Calculated properties

| Formula | Symmetry | Case | Functional | Remark | Result |
|---|---|---|---|---|---|
| orthorhombic RuB2 | - | +1.5% shear, axes [001] and [100] | DFT-HSE06 | - | density of states within about 0.2 eV of the Fermi level 0.119 states/eV per atom; energy relative to the unstrained cell 0.743 meV/atom; shear stress 1.784 GPa |
| Ba2AlGa3Te8 | P-42m | - | DFT-PBEsol | - | mean electron effective mass 0.23 electron masses |
| cubic PdPtMgSi | F-43m | - | r2SCAN+SOC | - | volume 14 Å³ per atom |
| tetragonal Ga3Co2Ir | P4/mmm | - | DFT-r2SCAN | - | lattice constant a 2.917 Å; density 11.57 g/cm³; mean distance to the nearest neighbour 2.502 Å; mean distance from Ga to its 14 nearest neighbours 2.695 Å |
| K2WO2F4 | C2/m | - | r2SCAN+D3(BJ)-ATM | - | volume 15 Å³ per atom |
| hexagonal Cd5Pt | P-62m | constrained to the PtAg5 lattice | DFT-r2SCAN | - | resistivity from phonons at 300 K (in the basal plane) 4.608 μΩ cm; resistivity from phonons at 300 K (along c) 3.964 μΩ cm; electron-phonon coupling constant λ 0.212; electrons' mean free path at 300 K 24.22 nm |
| rhombohedral GaIn3Se3S | R3m | external pressure of 2 GPa | HSE06+D3(BJ) | without LO-TO splitting | highest zone-center phonon frequency 297 cm⁻¹ |
| tetragonal InBaSiF | P4/nmm | - | DFT-HSE06 | - | formation energy -1.6 eV per atom |
| BaSrScNbO6 | Cm | +1% biaxial strain in the (001) plane | RS-DDH | - | theoretical smallest direct gap 4.787 eV |
| Ni2In-type CoMnGe | - | +3% uniaxial deformation along [11-20] | DFT-PBEsol | - | volume 12 Å³ per atom |
| rhombohedral Al3ZnTi2 | R-3m | - | DFT-PBEsol | - | volume 15 Å³ per atom |
| rhombohedral TaAgCl6 | R-3 | biaxial ε∥ = +1.5%, (0001) plane | PET-OMAD-S+D3(BJ) (machine-learned potential) | - | lowest optical phonon at the zone centre (negative if imaginary) 51.55 cm⁻¹ |
| γ-P3N5 | - | -1% uniaxial deformation along [100] | PET-MAD-S 1.6 (machine-learned potential) | - | energy relative to the unstrained cell 2.469 meV/atom; uniaxial stress, positive in tension -8.527 GPa |
| tetragonal MgRa2F6 | I4/mmm | - | DFT-PBEsol | - | shear modulus (Hill average) 33.47 GPa; Young's modulus (Hill average) 85.29 GPa; elastic constant C11 118.4 GPa; elastic constant C12 37.10 GPa; elastic constant C13 43.75 GPa |
| orthorhombic Ga2STe2 | Imm2 | - | HISS | - | volume 29 Å³ per atom |
| triclinic Mo8W2NbTa | P-1 | biaxial ε∥ = +1.2%, (100) plane | r2SCAN+SOC | - | density of states within about 0.4 eV of the Fermi level 0.471 states/eV per atom |
| trigonal Al4In2P3Sb3 | P3m1 | - | DFT-HSE06 | - | mean electron effective mass 0.13 electron masses |
| monoclinic PtSrBaI | P2_1/m | - | HSEsol | - | density of states within about 0.2 eV of the Fermi level 0.312 states/eV per atom |
| tetragonal GaIn4As4Sb | I-4m2 | biaxial ε∥ = +0.75%, (001) plane | DFT-PBEsol | without LO-TO splitting | highest zone-center phonon frequency 230 cm⁻¹ |
| rhombohedral ordered Mg0.75Zn0.25Se | R-3m | - | DFT-PBEsol | without LO-TO splitting | highest zone-center phonon frequency 327 cm⁻¹ |
| tetragonal CaNa2SiSe4 | I-42m | - | DFT-r2SCAN | - | formation energy -1.3 eV per atom |
| cubic SnRhV | F-43m | - | DFT-HSE06 | - | lowest optical phonon at the zone centre (negative if imaginary) 205.2 cm⁻¹ |
| cubic Cd2Zn | Fm-3m | - | DFT-r2SCAN | - | Drude plasma energy (mean over directions) 8.730 eV; resistivity times mean free path, ρλ (mean over directions) 8.993 10⁻¹⁶ Ω m² |
| cubic ZrYF6 | Fm-3m | +1% uniaxial deformation along [110] | PET-OMAD-S (machine-learned potential) | - | lowest optical phonon at the zone centre (negative if imaginary) 34.04 cm⁻¹ |